{"formula": "orthorhombic ScIrAl2", "sg": "Cmcm", "xc": "DFT (r2SCAN)", "density of states within about 0.2 eV of the Fermi level [states/eV per atom]": 0.527}
{"formula": "B2 VRu", "case": "substitutional Nb impurity at the vanadium site, 1 in every 16 substituted", "xc": "HSE12s", "density of states within about 0.4 eV of the Fermi level [states/eV per atom]": 0.680}
{"formula": "monoclinic In4PbGe3Te4", "sg": "Pm", "xc": "PET-OMAD-S (machine-learned potential)", "remark": "doubtful: it includes the strain energy of another functional's geometry", "energy of mixing from InGeTe and InPbTe in the R-3m structure [meV/atom]": -0.697}
{"formula": "monoclinic TaNbMoP3", "sg": "Cm", "case": "(010) face, slab thickness = 4.9 Å", "xc": "r2SCAN+SOC", "remark": "doubtful: it includes the strain energy of another functional's geometry", "surface energy [J/m²]": 2.3}